{"compound": "Be3 Hg2 Se3 Te2", "space_group": "Cm, #8", "system": "+1% uniaxial strain parallel to [010]", "method": "r2SCAN", "direction-averaged hole mass m_h (harmonic mean) [m₀]": 0.414, "E_strain [meV atom⁻¹]": 0.513, "uniaxial stress (tension positive) [GPa]": 0.706}
{"compound": "Au4Ag4Cd", "space_group": "I4/mmm", "method": "r2SCAN", "ρ_calc [g cm⁻³]": 13.93, "⟨d_NN⟩ [Å]": 2.901, "a [Å]": 8.782, "unit-cell edge length c [Å]": 4.117, "average distance from the Cd site to its 12 nearest neighbors [Å]": 2.933}
{"compound": "Sc2LiCu2", "space_group": "I4/mmm", "method": "r²SCAN+rVV10", "volume per atom [Å³/atom]": 17}
{"compound": "Ta2Rh2GaAl", "space_group": "P-6m2", "method": "LAK", "N(E) within ~0.2 eV of E_F [states/eV per atom]": 0.487}
{"compound": "HfIrIn5", "space_group": "P4/mmm", "method": "r²SCAN+D3(BJ)+SOC", "N(E) within ~0.2 eV of E_F [states/eV per atom]": 0.415}
{"compound": "ε-indium monoselenide", "space_group": "P6̄m2, #187", "system": "+1.2% uniaxial strain parallel to [112̄0]", "method": "MACE-MPA-0+D3(BJ) (machine-learned potential)", "volume per atom [Å³/atom]": 30}
{"compound": "Hg6 S2 Se1 Te3", "space_group": "P3m1, #156", "method": "Stillinger-Weber (force field)", "elastic tensor component C44 [GPa]": 15.58, "VRH Poisson's ratio": 0.352, "isotropic aggregate V_P [km/s]": 2.965, "transverse acoustic velocity v_T in polycrystalline form [km/s]": 1.418, "Debye temperature from elastic constants [K]": 153.5}
{"compound": "As2 Rb2 S1 Sc2", "space_group": "I4/mmm, #139", "method": "PET-MAD-S 1.6 (machine-learned potential)", "bulk modulus K [GPa]": 29}